Simulation summary

According to hybrid DFT (HSE06), monoclinic Co3H8N22 (space group P2_1/c, monoclinic) has a calculated band gap of 3.36 eV.